Crystal & Space group & Functional & Result \\
\hline
tetragonal ZnTiPt$_{6}$ & P4/mmm & HSE06 & elastic constant C33 343.9 GPa; elastic constant C44 116.8 GPa; Poisson's ratio (Hill average) 0.326; longitudinal speed of sound in a polycrystal 4.571 km/s; transverse speed of sound in a polycrystal 2.325 km/s; elastic Debye temperature 316.1 K \\
rhombohedral ZnPtH$_{6}$ & R-3 & PBEsol & elastic constant C33 100.9 GPa; elastic constant C44 18.07 GPa; Poisson's ratio (Hill average) 0.232; longitudinal speed of sound in a polycrystal 3.035 km/s; transverse speed of sound in a polycrystal 1.793 km/s; elastic Debye temperature 293.7 K \\
Zr4PdAu & P4/mmm & PBEsol & elastic constant C33 153.8 GPa; elastic constant C44 72.41 GPa; Poisson's ratio (Hill average) 0.334; longitudinal speed of sound in a polycrystal 4.644 km/s; transverse speed of sound in a polycrystal 2.317 km/s; elastic Debye temperature 285.3 K \\
rhombohedral KCd$_{2}$BO$_{3}$BrCl & R3 & Hartree-Fock & elastic constant C33 25.51 GPa; elastic constant C44 4.78 GPa; Poisson's ratio (Hill average) 0.317; longitudinal speed of sound in a polycrystal 3.585 km/s; transverse speed of sound in a polycrystal 1.854 km/s; elastic Debye temperature 205.2 K \\
SrRuGa3 & I4mm & PBEsol & elastic constant C33 125.0 GPa; elastic constant C44 30.99 GPa; Drude plasma energy (mean over directions) 4.212 eV; Drude plasma energy (in the basal plane) 4.547 eV; Drude plasma energy (along c) 3.445 eV; resistivity times mean free path, ρλ (mean over directions) 15.00 10⁻¹⁶ Ω m² \\
TaMoSe3Te & P3m1 & rVV10 & elastic constant C33 53.73 GPa; elastic constant C44 10.19 GPa; Poisson's ratio (Hill average) 0.271 \\
hexagonal Ti$_{3}$Ir$_{2}$Ga$_{3}$ & P-62m & PBEsol & elastic constant C33 287.7 GPa; elastic constant C44 96.42 GPa; Poisson's ratio (Hill average) 0.296; longitudinal speed of sound in a polycrystal 5.192 km/s; transverse speed of sound in a polycrystal 2.793 km/s; elastic Debye temperature 372.6 K \\
tetragonal ScAl$_{4}$P$_{5}$ & I-4 & PBEsol & elastic constant C33 110.8 GPa; elastic constant C44 35.71 GPa; Poisson's ratio (Hill average) 0.344; longitudinal speed of sound in a polycrystal 7.068 km/s; transverse speed of sound in a polycrystal 3.444 km/s; elastic Debye temperature 414.8 K \\
Cs3Ta2BiO9 & P-3m1 & PBEsol & elastic constant C33 280.8 GPa; elastic constant C44 106.2 GPa; Poisson's ratio (Hill average) 0.213; longitudinal speed of sound in a polycrystal 5.768 km/s; transverse speed of sound in a polycrystal 3.482 km/s; elastic Debye temperature 471.4 K \\
hexagonal Lu$_{4}$SnC$_{2}$Bi & P-6m2 & r2SCAN & elastic constant C33 173.8 GPa; elastic constant C44 52.88 GPa; Poisson's ratio (Hill average) 0.245; longitudinal speed of sound in a polycrystal 3.977 km/s; transverse speed of sound in a polycrystal 2.310 km/s; elastic Debye temperature 278.0 K \\
hexagonal ZrCuIn & P6$_{3}$mc & HSEsol & elastic constant C33 173.9 GPa; elastic constant C44 87.26 GPa; Poisson's ratio (Hill average) 0.244; longitudinal speed of sound in a polycrystal 5.119 km/s; transverse speed of sound in a polycrystal 2.978 km/s; elastic Debye temperature 371.9 K \\
tetragonal Co$_{2}$TiSi$_{2}$ & I4/mmm & HSE06 & elastic constant C33 381.0 GPa; elastic constant C44 97.70 GPa; Poisson's ratio (Hill average) 0.274; longitudinal speed of sound in a polycrystal 7.676 km/s; transverse speed of sound in a polycrystal 4.283 km/s; elastic Debye temperature 614.0 K \\
hexagonal SrPtP & P6$_{3}$/mmc & PBEsol & elastic constant C33 114.8 GPa; elastic constant C44 35.53 GPa; Drude plasma energy (mean over directions) 4.990 eV; Drude plasma energy (in the basal plane) 6.040 eV; Drude plasma energy (along c) 1.323 eV; resistivity times mean free path, ρλ (mean over directions) 14.72 10⁻¹⁶ Ω m² \\
trigonal Cs$_{2}$CoS$_{2}$F & P-3m1 & HSE06 & elastic constant C33 105.1 GPa; elastic constant C44 27.88 GPa; Poisson's ratio (Hill average) 0.243; longitudinal speed of sound in a polycrystal 4.336 km/s; transverse speed of sound in a polycrystal 2.526 km/s; elastic Debye temperature 297.2 K \\
CsBiSTe & R3m & PBEsol & elastic constant C33 57.65 GPa; elastic constant C44 20.36 GPa; Poisson's ratio (Hill average) 0.275; longitudinal speed of sound in a polycrystal 3.030 km/s; transverse speed of sound in a polycrystal 1.690 km/s; elastic Debye temperature 172.3 K \\
trigonal CdGeTeO$_{6}$ & P312 & BEEF-vdW & elastic constant C33 129.2 GPa; elastic constant C44 33.26 GPa; Poisson's ratio (Hill average) 0.303; longitudinal speed of sound in a polycrystal 5.490 km/s; transverse speed of sound in a polycrystal 2.918 km/s; elastic Debye temperature 416.6 K \\
tetragonal TiNbAl$_{6}$ & P4/mmm & PBEsol & elastic constant C33 256.0 GPa; elastic constant C44 106.2 GPa; Poisson's ratio (Hill average) 0.172; longitudinal speed of sound in a polycrystal 8.028 km/s; transverse speed of sound in a polycrystal 5.054 km/s; elastic Debye temperature 662.6 K \\
Pb2CGe & R3m & PBEsol & elastic constant C33 98.29 GPa; elastic constant C44 20.24 GPa; Poisson's ratio (Hill average) 0.330; longitudinal speed of sound in a polycrystal 3.175 km/s; transverse speed of sound in a polycrystal 1.599 km/s; elastic Debye temperature 183.4 K \\
tetragonal Y$_{2}$SiAlC & P4/mmm & PBEsol & elastic constant C33 209.3 GPa; elastic constant C44 66.65 GPa; Poisson's ratio (Hill average) 0.257; longitudinal speed of sound in a polycrystal 6.433 km/s; transverse speed of sound in a polycrystal 3.679 km/s; elastic Debye temperature 460.8 K \\
SrPt2Al9 & P6/mmm & PBEsol & elastic constant C33 122.0 GPa; elastic constant C44 45.86 GPa; Poisson's ratio (Hill average) 0.295; longitudinal speed of sound in a polycrystal 5.199 km/s; transverse speed of sound in a polycrystal 2.804 km/s; elastic Debye temperature 349.0 K \\
trigonal Pd$_{3}$MgCu$_{2}$ & P-3m1 & PBEsol & elastic constant C33 281.8 GPa; elastic constant C44 54.56 GPa; Drude plasma energy (mean over directions) 6.518 eV; Drude plasma energy (in the basal plane) 6.645 eV; Drude plasma energy (along c) 6.257 eV; resistivity times mean free path, ρλ (mean over directions) 8.941 10⁻¹⁶ Ω m² \\
YRuIn5 & P4/mmm & PBEsol & elastic constant C33 127.7 GPa; elastic constant C44 46.40 GPa; Poisson's ratio (Hill average) 0.282; longitudinal speed of sound in a polycrystal 4.118 km/s; transverse speed of sound in a polycrystal 2.267 km/s; elastic Debye temperature 267.3 K \\
trigonal HfCrC & P3m1 & PBEsol & elastic constant C33 340.0 GPa; elastic constant C44 10.03 GPa; largest spin moment on one atom 0.610 μB \\
CdZn2S2Te & P3m1 & PBEsol & elastic constant C33 108.8 GPa; elastic constant C44 20.38 GPa; Poisson's ratio (Hill average) 0.327; longitudinal speed of sound in a polycrystal 4.272 km/s; transverse speed of sound in a polycrystal 2.168 km/s; elastic Debye temperature 251.3 K \\